Computed values

rev-vdW-DF2 predicts that SiMe3(OMe) adsorbed on bare W(110) (associative (non-dissociative) adsorption at 0.88 nm⁻²) has a closest bonding distance of adsorbate O to surface W of 2.32 Å.